Calculated properties

Pm$\bar{3}$m ScAl$_{3}$ (110) on top of P$\bar{4}$m2 Ga$_{2}$AsP (100) [zincblende (110)] by r2SCAN+rVV10 with HSE06 band edges (remark: this method failed a lab check: a barrier's change between two metals on one substrate) → electron barrier 1.26 eV, hole barrier 0.50 eV
4H-SiC–Ga$_{0.9}$Si$_{0.1}$O$_{1.55}$ interface by r2SCAN with hybrid band edges (remark: a learned potential made the glass; this method failed a lab check: barrier for electrons) → electron barrier -0.673 eV
Ru (10$\bar{1}$0)/ML MoSi$_{2}$N$_{4}$ by r2SCAN+rVV10 with HSE06 band edges (remark: this method failed a lab check: a barrier's change between two contacts, against spectra) → electron barrier 0.162 eV, hole barrier 2.215 eV
Fm$\bar{3}$m ZrN (100) on top of Cmcm Gd$_{3}$NbO$_{7}$ (010) by r2SCAN+rVV10 with HSE06 band edges (remark: this method failed a lab check: a barrier's change between two metals on one substrate; 4f levels left out) → electron barrier 0.75 eV, hole barrier 3.51 eV